Simulation summary

r²SCAN+rVV10 predicts that a neutral aluminum vacancy (site 3 of 6) in Al₃PSb₂ (P3m1) (supercell size: 36 atoms, reference: pure elements) has a formation enthalpy of 2.9 eV.
r2SCAN meta-GGA gives a neutral Au interstitial in CaPt4Au8 (C2/m) (26-atom cell, from the pure elements) a formation enthalpy of 1.4 eV.
HSE06 hybrid DFT predicts that a neutral H interstitial in Zr4C2NO (R-3m) (32-atom cell, from the pure elements) (remark: doubtful: it includes the strain energy of another functional's geometry) has a formation enthalpy of 0.5 eV.
DFT (PBEsol) predicts that a neutral Cu-on-Ni antisite in Ni2CuSb (Fm-3m) (32-atom cell, from the pure elements) has a formation enthalpy of 0.6 eV.
DFT-LDA predicts that the neutral sulfur self-interstitial in Sn₃Ge₃STe₅ (P1) (supercell size: 24 atoms, reference: pure elements) (remark: doubtful: it includes the strain energy of another functional's geometry) has a formation enthalpy of 0.4 eV.
DFT-LDA predicts that a neutral strontium vacancy (site 2 of 2) in Sr₃NbAl₂O₉ (P3̄m1) (supercell size: 45 atoms, reference: pure elements) (remark: doubtful: it includes the strain energy of another functional's geometry) has a formation enthalpy of 9.9 eV.
HSE06 hybrid DFT predicts that the neutral strontium self-interstitial in Sr₂SnGe₂ (P4/mbm) (supercell size: 30 atoms, reference: pure elements) (remark: doubtful: it includes the strain energy of another functional's geometry) has a formation enthalpy of 2.1 eV.
MACE-MPA-0 (machine-learned potential) predicts that a neutral palladium vacancy (site 2 of 3) in Ba₂ScPd₄Sb₃ (P4̄m2) (supercell size: 30 atoms, reference: pure elements) has a formation enthalpy of 1.1 eV.
DFT (PBEsol) gives a neutral rhodium vacancy in ScHfRhZn (F4̄3m) (supercell size: 32 atoms, reference: pure elements) a formation enthalpy of 2.8 eV.
r²SCAN+D3(BJ) predicts that a neutral selenium antisite on the sulfur site (site 2 of 7) in HfSn₃S₇Se (Cm) (supercell size: 24 atoms, reference: pure elements) has a formation enthalpy of 0.3 eV.
rev-vdW-DF2 predicts that a neutral Se vacancy (site 1 of 4) in TaNb2MoSe8 (Pmm2) (24-atom cell, from the pure elements) has a formation enthalpy of 2.4 eV.
DFT (PBEsol) gives a neutral calcium vacancy (site 2 of 2) in CaPtAs (P6̄m2) (supercell size: 36 atoms, reference: pure elements) (remark: doubtful) a formation enthalpy of 4.1 eV.